Simulation summary

According to LAK on r²SCAN geometries, GaAs:Se (F-43m, N_Se = 8.1×10²⁰ cm⁻³, 3.7% of As sites) (neutral dopants on a regular lattice, r2SCAN cell of the dopant-free crystal, SOC off) (remark: the same calculation in HSE06 missed its lab check) has a calculated electron-induced band gap change in the pristine host (jellium model, equal carrier density) of -0.008 eV. At the RPBE level, the bcc Mo(110) / Zr-terminated P6/mmm Zr4Al3(10-10) junction (bottom layer first, 12 lower to 3 upper surface cells, strain at most 2.9%, close-packed rows parallel) (remark: the same calculation in r2SCAN missed its lab check; an idealized interface) shows a W_adh, Zr₄Al₃ on Mo of 3.31 J/m2.